crystal  theory  remark  result
Si(110)/PtSi interface, with P segregated at the interface  r2SCAN with HSE06 band edges  this method failed its lab check  Schottky barrier to the conduction band 0.52 eV; Schottky barrier to the valence band 0.60 eV
InGaAs2(001)/PtSn interface  r2SCAN with HSE06 band edges  this method failed its lab check  Schottky barrier to the conduction band -0.10 eV; Schottky barrier to the valence band 0.62 eV
Bi2TeO6(010) contacted by fcc Co(100)  r2SCAN+rVV10 with HSE06 band edges  this method failed a lab check: a barrier's change between two metals on one substrate  Schottky barrier to the conduction band 0.21 eV; Schottky barrier to the valence band 2.75 eV
Ru(0001)/TiO2-terminated BaTiO3(001)  r2SCAN+rVV10 with HSE06 band edges  -  Schottky barrier to the conduction band 0.20 eV
Cu(001)/BaF2(110)  r2SCAN+rVV10 with HSE06 band edges  -  Schottky barrier to the conduction band 3.59 eV
YB12 on CdZnTe2(001)  r2SCAN with HSE06 band edges  this method failed its lab check  Schottky barrier to the conduction band 0.69 eV; Schottky barrier to the valence band 0.79 eV
Ag(001)/LaOBr(001)  r2SCAN+rVV10 with HSE06 band edges  -  Schottky barrier to the conduction band 1.16 eV
RuSi(100) contacted by Ta2C(10-10)  r2SCAN+rVV10 with HSE06 band edges  this method failed a lab check: a barrier's change between two metals on one substrate  Schottky barrier to the conduction band 0.43 eV; Schottky barrier to the valence band 0.27 eV